First-principles data

- Ba3Nb16O23 (Cmmm): r2SCAN meta-GGA mean Bader charge (Ba) 1.62 e, mean Bader charge (Nb) 1.58 e, mean Bader charge (O) -1.31 e
- monoclinic CoNb₂(P₂O₇)₃ (P2₁/c, monoclinic): r2SCAN+U mean Bader charge (Co) 1.56 e, mean Bader charge (Nb) 3.04 e, mean Bader charge (P) 3.91 e, mean Bader charge (O) -1.48 e
- BaMn2FeH8 (P-3): r2SCAN meta-GGA mean Bader charge (Ba) 1.47 e, mean Bader charge (Mn) 1.15 e, mean Bader charge (Fe) 0.32 e, mean Bader charge (H) -0.51 e
- triclinic La₃RuAl (P1̄, triclinic): r2SCAN meta-GGA mean Bader charge (La) 0.94 e, mean Bader charge (Ru) -1.53 e, mean Bader charge (Al) -1.29 e
- orthorhombic Hf₄Ru₃Rh (Pmmm, orthorhombic): r2SCAN meta-GGA mean Bader charge (Hf) 1.58 e, mean Bader charge (Ru) -1.58 e, mean Bader charge (Rh) -1.59 e
- monoclinic BaCuCrSe₃ (P2₁/m, monoclinic): r2SCAN meta-GGA mean Bader charge (Ba) 1.43 e, mean Bader charge (Cu) 0.32 e, mean Bader charge (Cr) 1.28 e, mean Bader charge (Se) -1.01 e
- tetragonal ScTa₂Al₄ (I4/mmm, tetragonal): r2SCAN meta-GGA mean Bader charge (Sc) 1.51 e, mean Bader charge (Ta) -0.32 e, mean Bader charge (Al) -0.22 e
- orthorhombic Ni₅Zn₂B₂ (Cmce, orthorhombic): r2SCAN meta-GGA mean Bader charge (Ni) 0.01 e, mean Bader charge (Zn) 0.19 e, mean Bader charge (B) -0.23 e
- orthorhombic HfCrB₄ (Pbam, orthorhombic): r2SCAN meta-GGA mean Bader charge (Hf) 1.90 e, mean Bader charge (Cr) 0.85 e, mean Bader charge (B) -0.69 e
- tetragonal Ba₃AgZn₂ (P4/mmm, tetragonal): r2SCAN meta-GGA mean Bader charge (Ba) 1.08 e, mean Bader charge (Ag) -1.10 e, mean Bader charge (Zn) -1.07 e
- tetragonal Mg₃Zn₂Ga (P4/mmm, tetragonal): r2SCAN meta-GGA mean Bader charge (Mg) 1.54 e, mean Bader charge (Zn) -1.55 e, mean Bader charge (Ga) -1.53 e
- tetragonal Ni₂VGa (P4/mmm, tetragonal): r2SCAN meta-GGA mean Bader charge (Ni) -0.62 e, mean Bader charge (V) 0.97 e, mean Bader charge (Ga) 0.28 e
- monoclinic Ag₃Br₂Cl₃ (Cm, monoclinic): r2SCAN+rVV10 mean Bader charge (Ag) 0.71 e, mean Bader charge (Br) -0.35 e, mean Bader charge (Cl) -0.47 e
- BiCu2O2(PO4) (Pnma): r2SCAN+U mean Bader charge (Bi) 1.99 e, mean Bader charge (Cu) 1.26 e, mean Bader charge (P) 3.86 e, mean Bader charge (O) -1.40 e
- orthorhombic K₂TiSeS₂ (Cmcm, orthorhombic): r2SCAN+rVV10 mean Bader charge (K) 0.83 e, mean Bader charge (Ti) 1.79 e, mean Bader charge (Se) -1.12 e, mean Bader charge (S) -1.16 e
- trigonal Sr₂LaFe₃O₉ (P3̄m1, trigonal): r2SCAN+U mean Bader charge (Sr) 1.63 e, mean Bader charge (La) 2.19 e, mean Bader charge (Fe) 1.94 e, mean Bader charge (O) -1.25 e
- triclinic Tl₄Nb₂S₁₁ (P1̄, triclinic): r2SCAN+rVV10 mean Bader charge (Tl) 0.67 e, mean Bader charge (Nb) 1.94 e, mean Bader charge (S) -0.60 e
- orthorhombic KCuPu₂Te₄ (Cmcm, orthorhombic): r2SCAN+rVV10 mean Bader charge (K) 0.81 e, mean Bader charge (Cu) 0.18 e, mean Bader charge (Pu) 1.58 e, mean Bader charge (Te) -1.04 e
- Dy3NiAlS7 (P63): r2SCAN meta-GGA mean Bader charge (Dy) 1.99 e, mean Bader charge (Ni) 0.81 e, mean Bader charge (Al) 2.36 e, mean Bader charge (S) -1.31 e
- hexagonal V₁₂P₇ (P6̄, hexagonal): r2SCAN meta-GGA mean Bader charge (V) 0.93 e, mean Bader charge (P) -1.59 e
- rhombohedral Sc₈CSe₃S₃ (R3̄m, rhombohedral): r2SCAN meta-GGA mean Bader charge (Sc) 1.55 e, mean Bader charge (C) -2.39 e, mean Bader charge (Se) -1.55 e, mean Bader charge (S) -1.77 e
- tetragonal Pd₆AgSn (P4/mmm, tetragonal): r2SCAN meta-GGA mean Bader charge (Pd) -0.18 e, mean Bader charge (Ag) 0.15 e, mean Bader charge (Sn) 0.92 e
- tetragonal CrRh₄IrGa₂ (P4/mmm, tetragonal): r2SCAN meta-GGA mean Bader charge (Cr) 0.98 e, mean Bader charge (Rh) -0.43 e, mean Bader charge (Ir) -0.41 e, mean Bader charge (Ga) 0.58 e
- triclinic Cr₂Ni₅Rh₂ (P1̄, triclinic): r2SCAN meta-GGA mean Bader charge (Cr) 0.82 e, mean Bader charge (Ni) -0.12 e, mean Bader charge (Rh) -0.52 e